2nd TS of Sn-O scission in SnO₂ wet etching (etchant HF, water solvent, cluster model Sn(OH)₃-OSn(OH)₃), 6 further explicit waters, etchant at 1 mol/L, a path on which the metal first binds the new group; at this point: 2 H transfers / B3LYP-D4/C-PCM / Sn–O(leaving group) distance: 2.225 Å / imaginary frequency magnitude: 595 cm⁻¹